First-principles data

r²SCAN predicts that a (110)-oriented surface of Pt₇Rh₁₆Mo (#8) has a surface energy of 2.45 J/m². r²SCAN gives a (210)-oriented surface of MgBa₂SeO₆ (#225) a surface energy of 1.01 J/m². r²SCAN predicts that a (311)-oriented surface of spinel magnesium thiochromite has a surface energy of 0.98 J/m². r²SCAN gives a (101)-oriented surface of Rh₂CeAs₂ (#129) a surface energy of 1.01 J/m². r²SCAN+rVV10 predicts that a (10-1)-oriented surface of PN₉S (#14) has a surface energy of 0.13 J/m². r²SCAN predicts that a (221)-oriented surface of Heusler Ga₂RhLi has a surface energy of 1.04 J/m². r²SCAN gives the (111) surface of NbV (Pm-3m) a surface energy of 2.43 J/m². r²SCAN gives a (100)-oriented surface of Bi₃Ba₄ (#220) a surface energy of 0.39 J/m². r²SCAN gives the (110) surface of Zr2TcAl (Fm-3m) a surface energy of 1.76 J/m². r²SCAN+rVV10 gives the (0001) surface of MgBe2As2 (P-3m1) a surface energy of 0.63 J/m². PBEsol gives the (001) surface of La3CuSn2 (Pnma) a surface energy of 0.98 J/m². r²SCAN gives a (112)-oriented surface of Zn₈Cu₁₅LiGe₈S₃₂ (#81) (remark: may be polar) a surface energy of 0.65 J/m².